Computed values

RbInTe [Cmcm, no. 63] | r2SCAN+rVV10 | formation energy per atom -0.82 eV atom⁻¹